DFT results

reduced-density amorphous InGaZnO4 (ρ = 4.75 g cm⁻³), O atom (bonded to 1 In, 1 Ga and 1 Zn at 1.84 to 2.05 Å) (the lower in coupling of 2 such), defect-free, melt-quenched sample 5
functional: r2SCAN with semicore states
remark: such values missed their lab check; a learned potential made the glass
quadrupole coupling C_Q of ¹⁷O: 4.47 MHz